Simulation summary

When ordered Ba0.5Sr0.5Mg [P4/mmm] is calculated with r²SCAN, the Ba-site Vzz is 2.44 ×10²¹ V/m², the asymmetry parameter η of the Ba EFG tensor is 0.00, the Ba NQCC (absolute value) is 13.9 MHz, the highest-frequency Ba NQR line is 6.97 MHz, the Sr-site Vzz is -0.43 ×10²¹ V/m² and the asymmetry parameter η of the Sr EFG tensor is 0.00.

We ran r²SCAN on KInGe2O6 [C2/c] and found that its K-site Vzz is 2.00 ×10²¹ V/m², its asymmetry parameter η of the K EFG tensor is 0.36, its K NQCC (absolute value) is 2.91 MHz, its highest-frequency K NQR line is 1.49 MHz, its In-site Vzz is 3.36 ×10²¹ V/m² and its asymmetry parameter η of the In EFG tensor is 0.92.

We ran r²SCAN on Nb2RuZn3 [P63/mmc] and found that its Nb-site Vzz is 7.23 ×10²¹ V/m², its asymmetry parameter η of the Nb EFG tensor is 0.00, its Nb NQCC (absolute value) is 55.9 MHz, its highest-frequency Nb NQR line is 9.32 MHz, its Ru-site Vzz is 2.82 ×10²¹ V/m² and its asymmetry parameter η of the Ru EFG tensor is 0.00.

We ran r²SCAN on MoMn8Ru3 [P3m1] and found that its Mo-site Vzz is -4.15 ×10²¹ V/m², its asymmetry parameter η of the Mo EFG tensor is 0.58, its Mo NQCC (absolute value) is 2.21 MHz and its highest-frequency Mo NQR line is 0.626 MHz.

We ran r²SCAN on NbN [P-62m] and found that its N-site Vzz is -1.11 ×10²¹ V/m², its asymmetry parameter η of the N EFG tensor is 0.39, its N NQCC (absolute value) is 0.547 MHz and its highest-frequency N NQR line is 0.463 MHz.

We ran r²SCAN on KLiPdF5 [C2/c] and found that its K-site Vzz is 2.87 ×10²¹ V/m², its asymmetry parameter η of the K EFG tensor is 0.29, its K NQCC (absolute value) is 4.18 MHz, its highest-frequency K NQR line is 2.12 MHz, its Li-site Vzz is -0.073 ×10²¹ V/m² and its asymmetry parameter η of the Li EFG tensor is 0.36.

We ran r²SCAN+rVV10 on Fr2RuBr6 [Fm-3m] and found that its Fr-site Vzz is -2.93 ×10²¹ V/m², its asymmetry parameter η of the Fr EFG tensor is 0.00, its Ru-site Vzz is -20.1 ×10²¹ V/m², its asymmetry parameter η of the Ru EFG tensor is 0.00, its Ru NQCC (absolute value) is 223 MHz and its highest-frequency Ru NQR line is 66.9 MHz.

When Y2Rh5GeB2 [P4/mbm] is calculated with r²SCAN, the B-site Vzz is -0.44 ×10²¹ V/m², the asymmetry parameter η of the B EFG tensor is 0.23, the B NQCC (absolute value) is 0.429 MHz and the highest-frequency B NQR line is 0.217 MHz.

When Rb2CaF4 [I4/mmm] is calculated with r²SCAN, the Rb-site Vzz is -3.12 ×10²¹ V/m², the asymmetry parameter η of the Rb EFG tensor is 0.00, the Rb NQCC (absolute value) is 10.1 MHz, the highest-frequency Rb NQR line is 5.03 MHz, the Ca-site Vzz is -0.037 ×10²¹ V/m² and the asymmetry parameter η of the Ca EFG tensor is 0.00.

When Y2MnF8 [C2/m] is calculated with r²SCAN+U, the Y-site Vzz is 5.78 ×10²¹ V/m², the asymmetry parameter η of the Y EFG tensor is 0.40, the Mn-site Vzz is 4.94 ×10²¹ V/m², the asymmetry parameter η of the Mn EFG tensor is 0.15, the Mn NQCC (absolute value) is 39.4 MHz and the highest-frequency Mn NQR line is 11.8 MHz.

When Tl2ZnSnS4 [I-42m] is calculated with r²SCAN+rVV10, the Sn-site Vzz is -5.32 ×10²¹ V/m², the asymmetry parameter η of the Sn EFG tensor is 0.00, the S-site Vzz is 11.4 ×10²¹ V/m², the asymmetry parameter η of the S EFG tensor is 0.37, the S NQCC (absolute value) is 19.0 MHz and the highest-frequency S NQR line is 9.74 MHz.

When BiCd2O2(AsO4) [Cmc21] is calculated with r²SCAN, the Bi-site Vzz is -34.2 ×10²¹ V/m², the asymmetry parameter η of the Bi EFG tensor is 0.26, the Bi NQCC (absolute value) is 349 MHz, the highest-frequency Bi NQR line is 57.8 MHz, the Cd-site Vzz is -8.18 ×10²¹ V/m² and the asymmetry parameter η of the Cd EFG tensor is 0.91.

We ran r²SCAN on Sc2Ni2Ga3 [C2/m] and found that its Sc-site Vzz is -1.80 ×10²¹ V/m², its asymmetry parameter η of the Sc EFG tensor is 0.30, its Sc NQCC (absolute value) is 9.57 MHz, its highest-frequency Sc NQR line is 2.03 MHz, its Ni-site Vzz is 2.35 ×10²¹ V/m² and its asymmetry parameter η of the Ni EFG tensor is 0.53.

When ZnTi(BO3)2 [P21/c] is calculated with r²SCAN, the Zn-site Vzz is 3.18 ×10²¹ V/m², the asymmetry parameter η of the Zn EFG tensor is 0.94, the Zn NQCC (absolute value) is 9.37 MHz, the highest-frequency Zn NQR line is 2.50 MHz, the Ti-site Vzz is 2.83 ×10²¹ V/m² and the asymmetry parameter η of the Ti EFG tensor is 0.98.

When Hf4MnRu3 [P4/mmm] is calculated with r²SCAN, the Mn-site Vzz is 1.19 ×10²¹ V/m², the asymmetry parameter η of the Mn EFG tensor is 0.00, the Mn NQCC (absolute value) is 9.51 MHz and the highest-frequency Mn NQR line is 2.85 MHz.

We ran r²SCAN on La2Pt4Ga3Sn [P-4m2] and found that its La-site Vzz is 5.89 ×10²¹ V/m², its asymmetry parameter η of the La EFG tensor is 0.09, its La NQCC (absolute value) is 29.4 MHz, its highest-frequency La NQR line is 6.29 MHz, its Sn-site Vzz is -8.75 ×10²¹ V/m² and its asymmetry parameter η of the Sn EFG tensor is 0.00.

We ran r²SCAN+U on ZnCrAsO6 [P42nm] and found that its Zn-site Vzz is -3.41 ×10²¹ V/m², its asymmetry parameter η of the Zn EFG tensor is 0.18, its Zn NQCC (absolute value) is 10.1 MHz, its highest-frequency Zn NQR line is 3.00 MHz, its Cr-site Vzz is 5.27 ×10²¹ V/m² and its asymmetry parameter η of the Cr EFG tensor is 0.34.

We ran r²SCAN on RbYSiO4 [P21/m] and found that its Si-site Vzz is -2.19 ×10²¹ V/m² and its asymmetry parameter η of the Si EFG tensor is 0.45.

We ran r²SCAN+rVV10 on Ga2PoSe2 [I41md] and found that its Se-site Vzz is -9.43 ×10²¹ V/m² and its asymmetry parameter η of the Se EFG tensor is 0.05.

When Cs2ScV3F12 [R-3m] is calculated with r²SCAN+U, the Cs-site Vzz is -0.42 ×10²¹ V/m², the asymmetry parameter η of the Cs EFG tensor is 0.00, the Cs NQCC (absolute value) is 0.034 MHz, the highest-frequency Cs NQR line is 0.007 MHz, the Sc-site Vzz is 0.83 ×10²¹ V/m² and the asymmetry parameter η of the Sc EFG tensor is 0.00.

We ran r²SCAN on Hf4Co2AsP [Pm] and found that its As-site Vzz is 1.53 ×10²¹ V/m², its asymmetry parameter η of the As EFG tensor is 0.31, its As NQCC (absolute value) is 11.5 MHz, its highest-frequency As NQR line is 5.84 MHz, its P-site Vzz is 0.30 ×10²¹ V/m² and its asymmetry parameter η of the P EFG tensor is 0.36.

When Hf3TiRh2 [P4mm] is calculated with r²SCAN, the Ti-site Vzz is 1.33 ×10²¹ V/m², the asymmetry parameter η of the Ti EFG tensor is 0.00, the Ti NQCC (absolute value) is 7.95 MHz and the highest-frequency Ti NQR line is 1.70 MHz.

When Ti2CSb [R-3m] is calculated with r²SCAN, the Sb-site Vzz is -27.7 ×10²¹ V/m², the asymmetry parameter η of the Sb EFG tensor is 0.00, the Sb NQCC (absolute value) is 364 MHz and the highest-frequency Sb NQR line is 109 MHz.

We ran r²SCAN+rVV10 on BaGdCuSe2S [Cmcm] and found that its Ba-site Vzz is -1.42 ×10²¹ V/m², its asymmetry parameter η of the Ba EFG tensor is 0.13, its Ba NQCC (absolute value) is 8.11 MHz, its highest-frequency Ba NQR line is 4.06 MHz, its Gd-site Vzz is -3.66 ×10²¹ V/m² and its asymmetry parameter η of the Gd EFG tensor is 0.63.